diamond (carbon), aluminum–vacancy pair, charge 0, spin 1/2, about Cs symmetry, nucleus: C with 3 C at 1.50 to 1.52 Å and 1 Al at 2.02 Å, 3.0 Å from the atom with the most spin, mean of 2 alike
functional: PBEsol on HSE06 geometries
¹³C Fermi contact term a: 13.1 MHz
¹³C anisotropic hyperfine parameter b (A∥ = a + 2b): 5.14 MHz
site spin magnetisation (Voronoi-cell integration): 0.042 electrons

4H-silicon carbide, pair made of a beryllium dopant on a silicon site and a chlorine dopant on a carbon site, 4H polytype, charge 0, spin 1/2, on the hexagonal site of C and the quasi-cubic site of Si, about C1 symmetry, nucleus: C with 4 Si at 1.83 to 1.90 Å, 1.83 Å from the atom with the most spin, the lower in isotropic coupling's size of 2 such
functional: r2SCAN on HSE06 geometries
remark: in a test radical the isotropic part was over 25% off the all-electron value
¹³C Fermi contact term a: 26.7 MHz
¹³C anisotropic hyperfine parameter b (A∥ = a + 2b): 2.41 MHz